1. Bi3AsSe3Te3 [R3m]: r2SCAN+D3(BJ) enthalpy of formation -0.27 eV per atom
2. KPt2Se3 [R-3m]: DFT (LDA) enthalpy of formation -0.62 eV per atom
3. SrLi4Sb2 [R-3m, No. 166]: DFT-PBEsol enthalpy of formation -0.79 eV per atom
4. ordered ZnSe0.5Te0.5 [I-42d, No. 122]: mBEEF enthalpy of formation -0.62 eV per atom
5. ordered NiGe0.5Si0.5 [Pmc21, No. 26]: MACE-MPA-0 (machine-learned potential) enthalpy of formation -0.39 eV per atom
6. Ga2Fe [Pmmm, No. 47]: DFT-HSE06 enthalpy of formation -0.07 eV per atom
7. MoHfSi2C4 [P3m1, No. 156]: MS-PBEl enthalpy of formation 0.10 eV per atom
8. MnFePd [I4mm]: RPA@PBEsol (remark: not the ground state; doubtful: it includes the strain energy of another functional's geometry) enthalpy of formation -0.08 eV per atom